At the B2GP-PLYP-D3(BJ)//ωB97X-D3(BJ) level, the gas-phase dissociation MoO2(acac) → MoO(acac) + O (acac: acetylacetonato) (remark: not checked against measurements; a ground state's spin is unsure) shows a bond dissociation energy D_0 of 6.68 eV.
At the rev-vdW-DF2 level, an ordered monolayer of the amine C8H19N (R-NH2 → RNH2*, R = octyl) on bare monoclinic HfO2(001) (2.53 molecules per nm², 2 per cell) (remark: not checked against measurements; includes a rearrangement of the surface) shows a ΔE_rxn per molecule (vs uncoated surface + gas, negative if favourable) of -2.34 eV and a SAM formation energy per area vs the unfunctionalized surface and gas-phase precursor (favorable when negative) of -5.9 eV/nm².
According to DFT (LDA), wurtzite-structure AlN containing 8.33 at.% zinc and 8.33 at.% zirconium relative to total cations ((0001) film, ε_xx = ε_yy = -1%, single SQS cell (Al40Zn4Zr4N48), single ferroelectric domain) (remark: not checked against measurements) has a piezoelectric modulus e33 of 1.73 C m⁻², a piezoelectric modulus e31 of -0.79 C m⁻², a piezoelectric modulus e15 of -0.45 C m⁻² and a piezoelectric modulus e31,f of a laterally clamped film of -1.43 C m⁻².
At the harmonic transition-state theory on r²SCAN+rVV10//rev-vdW-DF2 level, H loss from cyclo[CH2CH2CH2CH2CH2]* to the surface, giving cyclo[CH2CH2CH2CH2CH]* + H*, on Ru(10-15) (remark: the same calculation in rev-vdW-DF2 missed its lab check on barriers) shows a log₁₀ of the forward rate constant k_f (s⁻¹) at 200 °C of 11.8, a log₁₀ of the forward rate constant k_f (s⁻¹) at 300 °C of 11.9, a log₁₀ of the forward rate constant k_f (s⁻¹) at 400 °C of 12.0, a log10(k_rev/s⁻¹) at 300 °C, per site at unit coverages of 5.3 and a log10 γ at 300 °C, γ = reaction probability per gas-surface collision of 0.0.
According to DD-PBE0 on HSE06 geometries, a vacancy–nitrogen defect pair (VO–NO) in corundum (Al2O3) (charge +2, spin 1/2, about C1 symmetry, nucleus: Al with 5 O at 1.86 to 1.97 Å and 1 N at 2.00 Å, 2.0 Å from the atom with the most spin) (remark: the isotropic part lacks core polarization) has an a_iso(²⁷Al) of -10.3 MHz and a ²⁷Al dipolar hyperfine coupling b (A_∥ = a_iso + 2b) of 2.34 MHz.
According to CCSD(T)//PBE0-D3(BJ), the gas-phase reaction SnMe3(NH2) → SnMe3 + NH2 (remark: not checked against measurements) has a BDE_298 of 325.5 kJ mol⁻¹.
At the r²SCAN-D4//ωB97X-D3(BJ) level, gaseous GaH3(SMe2) (name: (dimethyl sulfide)trihydridogallium) (remark: not checked against measurements; the ion is at best metastable) shows an anion VDE (anion is a weakly bound complex of fragments) of 1.33 eV.
According to r²SCAN+rVV10, OH adsorbed on Si(100)-(2×1), with one OH and one H on each dimer, and every OH on the same side of the row (molecularly adsorbed at 0.85 per nm²) (remark: at best metastable, as a reacted form is lower in r2SCAN+rVV10; a bond of the surface opens) has a shortest bond from adsorbate O to surface Si of 1.64 Å, a shortest hydrogen-to-acceptor distance, O-H···O, with the H from the adsorbate of 1.97 Å and a largest change in O-H bond length on adsorption of -0.006 Å.
According to rev-vdW-DF2, the band of the bend of OH bonded to Si (mixed with the motion of the slab's own bonds; Si-O stretch of OH bonded to Si; the 3rd highest in wavenumber of 4 such; one mode per cell) at the reacting site before the step O-H* + Hf(NEtMe)4 → O-Hf(NEtMe)3* + HNEtMe on amorphous SiO2 surface with 4.1 OH groups per nm² (cell area 1.5 nm²) (remark: not checked against measurements; one small patch, and a learned potential made the glass; less sure, as it couples to atoms that were held) has a per-cell infrared absorption intensity for light polarized normal to the surface of 62 km/mol.
According to PBE0-D3(BJ)//ωB97X-D3(BJ), the gas-phase ligand exchange AlH(CH3)2 + SiCl4 → AlH(CH3)Cl + SiCl3CH3 (remark: not checked against measurements) has an enthalpy of reaction at 298 K of -100.0 kJ mol⁻¹.
At the rev-vdW-DF2//r²SCAN+rVV10 level, an inhibitor layer of butanethiol (bound by BuSH + OH* → C4H9S* + H2O) on hydroxylated rutile SnO2(110), with 4.7 terminal OH and 4.7 bridging OH per nm² (1.29 nm² supercell) (remark: r2SCAN+rVV10 missed its lab check on layers' densities and losses; this layer may not form) shows a saturation density of molecules, until sites are exhausted or further molecules bind over 0.5 eV more weakly than the first of 3.1 molecules per nm².
At the ωB97M-V//ωB97X-D3(BJ) level, the gas-phase ion-pair formation e⁻ + nHexNH2 → NH2CH2CH2CH2CH2⁺ (rearranged) + C2H5⁻ + e⁻ (parent molecule: hexylamine) (remark: not checked against measurements) shows a thermochemical threshold at 0 K of 9.06 eV.
At the DFT (LDA) level, Mn_Al substitution at the Σ3 (111)[1-10] STGB in CsCl-type RuAl (solute coverage of 1.62 nm⁻²) (remark: the solute's site lies off the boundary plane) shows a magnetic moment of the Mn solute of 2.58 μ_B.
At the DFT-HSE06 level, a Si atom (bonded to 4 O at 1.60 to 1.63 Å; 1.1 Å into the amorphous SiO2 from the interface) in a stack of (001)Si/SiO2 structure (model no. 3) (remark: one small model of the interface) shows a net charge on Si from ground-state IAO population analysis of 1.83 e.
According to scalar-relativistic r²SCAN, the isolated neutral Ru–In diatomic system (lowest state identified, spin-unrestricted SCF) has an excess of α over β electrons at an interatomic distance of 2.4 Å of 3.
At the harmonic transition-state theory on optB88-vdW//rev-vdW-DF2 level, the reaction cyclo[CH2CH2CHCHCH]* → CpH* + H* on Si-terminated CoSi2(111) (remark: the same calculation in rev-vdW-DF2 missed its lab check on barriers) shows a log₁₀ of the forward rate constant k_f (s⁻¹) at 200 °C of 8.4, a log₁₀ of the forward rate constant k_f (s⁻¹) at 300 °C of 9.4, a log₁₀ of the forward rate constant k_f (s⁻¹) at 400 °C of 10.1 and a log10(k_rev/s⁻¹) at 300 °C, per site at unit coverages of 10.4.
At the DFT-r2SCAN level, N on O's site in amorphous In-Zn oxide (In:Zn = 1:2) (remark: a learned potential made the glass; not checked against measurements, and a related check on crystals missed; a single hole may be bound too weakly) shows a standard deviation of the (+1/0) charge transition level over sites of 0.29 eV, a standard deviation of the (0/-1) charge transition level over sites of 0.26 eV, a standard deviation over sites of the (+1/0) transition level above the valence band maximum of 0.32 eV and a standard deviation over sites of the (0/-1) transition level above the valence band maximum of 0.29 eV.
According to DFT-HSE06, interstitial H next to interstitial H in Si2N2O [Cmc21] (charge +1, spin 1/2, about C1 symmetry, nucleus: O with 2 Si at 1.62 to 1.63 Å, 2.42 Å from the atom with the most spin) (remark: this charge is never the stable one) has a ¹⁷O principal hyperfine coupling constant (smallest in magnitude) of -12.3 MHz, an oxygen-17 hyperfine interaction tensor eigenvalue with the middle absolute value of -12.3 MHz, a ¹⁷O A-tensor eigenvalue of largest magnitude of -24.4 MHz and a core contribution to the ¹⁷O Fermi contact term of 2.80 MHz.
At the r²SCAN+rVV10 level, tetrakis(dimethylamido)hafnium adsorbed on a full inhibitor layer of acetic acid (bound by AcOH → C2H3O2* + ½ H2; 6.7 per nm²) on Cu(111) (clean surface) (1.48 nm² supercell) shows a shortest H(molecule)–H(inhibitor) distance of 2.24 Å, a height of the precursor Hf atom above the topmost heavy atom of the undisturbed layer of 3.9 Å and a net molecular charge in the adsorbed state (Bader partitioning) of 0.01 e.
At the r²SCAN with half a core hole level, an O atom (neighbours Ga at 1.86 Å (which has 4 O), In at 2.16 Å (6 O), In at 2.17 Å (6 O)) in a-InGaZnO (In:Ga:Zn = 1:2:1) (quenched sample no. 3, free of defects, convolved with a 1 eV broadening function, energies calibrated on the observed peak of ZnO) (remark: not checked against measurements; a learned potential made the glass) shows an O K-edge XANES peak height (absolute cross section, peak 1 of 2) of 1.00 Mb and a maximum cross-section σ_max of O K-edge absorption peak 2 of 2 of 1.19 Mb.
According to ωB97M-V//r²SCAN+rVV10, MoO2Cl2 adsorbed on a full inhibitor layer of trimethoxy(propyl)silane (bound by Si(nPr)(OMe)3 + H* → SiC5H13O2* + CH4O; 1.6 per nm²) on OH-terminated amorphous Ta2O5 (4.7 OH nm⁻²) (1.27 nm² supercell) (remark: not checked against measurements; one patch of a glass that a learned potential made; the slab has a lower form) has a molecular adsorption energy (negative if bound) of -0.94 eV.
At the PBE0-D3(BJ)//ωB97X-D3(BJ) level, the gas-phase dissociative electron attachment e⁻ + AsH2(vinyl) → AsH2 + C2H3⁻ (remark: not checked against measurements) shows a thermochemical threshold at 0 K of 2.47 eV.
According to HISS, Al on Ga's site with added F near the interface of amorphous SiO2 on amorphous InGaZnO4 (model 2) (d_int = 6.4 Å (in a-InGaZnO4, from interface #1)) (remark: one site in one model; a metastable level in HSE06; the passivant doesn't stay bonded at the defect; the same calculation in HSE06 missed its lab check) has a 0/-1 trap level above the valence band edge of amorphous InGaZnO4 of 1.27 eV.
According to DFT-PBEsol, a tungsten substitutional on aluminum (WAl) in AlCu [C2/m, #12] (4i Wyckoff site of Al, closest atom Cu at a distance of 2.43 Å, unit cell with β = 125°) (remark: not checked against measurements) has a defect formation energy relative to the lowest-energy W site at the Cu-rich limit where a native defect becomes spontaneous of 0.82 eV, a defect formation energy relative to the lowest-energy W site at the Al-rich limit where a native defect becomes spontaneous of 1.75 eV and a ΔE_f relative to the most stable W site (midpoint chemical potentials) of 1.28 eV.